Calculated properties

Within r²SCAN+rVV10, TbHoNCl₃ (C2/m) is found to have a b-axis electron effective mass of 0.92 m_e, an electron effective mass at 14° from the a axis of 1.4 m_e and a conduction-band effective mass at 14° from the normal to the (001) plane of 4.3 m_e. Within r2SCAN, Mn₄Co₃Ni (P4/mmm) is found to have a magnetisation μ0M of 2.13 T and a spin polarisation P(EF) of 87 %. Within r²SCAN+rVV10, Ba₆Sn₇S₂₀ (C2/c) is found to have a calculated dE_g^dir/d ln V of -1.93 eV and a bulk modulus of 35.3 GPa. Within r2SCAN, Y₃SiO (Pnma) is found to have a Vzz(Si) of -1.82 ×10²¹ V/m², a quadrupole asymmetry parameter for silicon of 0.88, a Vzz(O) of 1.78 ×10²¹ V/m², a quadrupole asymmetry parameter for oxygen of 0.64, an O NQCC (absolute value) of 1.10 MHz and a highest pure quadrupole resonance frequency of oxygen of 0.310 MHz.